Computed values

At the r²SCAN+rVV10 level, the (210) facet of B1 CaSe (top layer CaSe, then CaSe, from the bulk band edges) shows an ionisation energy of 5.01 eV. At the HSE06 level, the (010) surface of BaSrSnSe4 (space group Ama2) (ending in half a plane of Ba over Se, from the bulk band edges) shows an ionisation energy of 4.85 eV. According to HSE06, the (101) surface of anti-Ruddlesden–Popper Ca4As2O (space group I4/mmm) (ending in half a plane of CaO over Ca, from the bulk band edges) has an ionisation energy of 2.99 eV. At the r²SCAN+rVV10 level, the (20-1) facet of Y2SnSe4 (space group C2/m) (top layer Se, then Y, from the bulk band edges) shows an ionisation energy of 4.71 eV. At the HSE06 level, the (010) facet of C16H14CaN2O4 (space group C2/c) (top layer 2 H, then 2 H and C2N2, from the bulk band edges) shows an ionisation energy of 6.21 eV. According to HSE06, the (10-1) facet of Y2GeO5 (space group C2/c) (top layer O, then O and Y, from the bulk band edges) has an ionisation energy of 8.11 eV. At the HSE06 level, the (100) surface of Rb2MoS4 (space group Pnma) (ending in S over Rb, from the bulk band edges) shows an ionisation energy of 5.61 eV. According to HSE06, the (10-10) facet of Ge3TeSe2 (space group P3m1) (top layer a half-occupied layer of GeSe, then GeTe, from the bulk band edges) has an ionisation energy of 4.85 eV. According to r²SCAN+U, the (110) surface of BaCoF4 (space group Cc) (ending in F over Ba and F, from the bulk band edges) has an ionisation energy of 5.04 eV. At the HSE06 level, the (101) surface of Ba2HgS3 (space group Pnma) (ending in Hg over 2 S, from the bulk band edges) shows an ionisation energy of 5.83 eV. According to HSE06, the (021) surface of Cu3VTe2Se2 (space group Cmm2) (ending in 3 Cu over Se, from the bulk band edges) has an ionisation energy of 6.11 eV. According to HSE06, the (10-1) surface of SrCu(OH)4·H2O (space group P2/c) (ending in H over half a plane of O and Cu, from the bulk band edges) has an ionisation energy of 6.16 eV.